Simulation summary

At the DFT (r2SCAN) level, a Ga atom (bonded to 4 O; 3.50 Å from the defect) at an O vacancy holding two H (charge +2; as one H on metal and a hydroxyl; the missing O was bonded to 1 In, 1 Ga and 1 Zn; nearest metals Ga at 1.6 Å, Zn at 2.0 Å, Zn at 3.0 Å, In at 3.0 Å and In at 3.6 Å) in amorphous InGaZnO4 of low density (5.24 g/cm³) (remark: not checked against measurements; a learned potential made the glass; without the cell's charged background, about 0.2 eV higher per unit of positive charge; with the core hole its sign may differ) shows an initial-state ΔBE(Ga 1s) vs. the Ga mean in the defect-free film of 0.13 eV and a defect-induced initial-state shift in the Ga 1s binding energy of the same atom of 0.01 eV.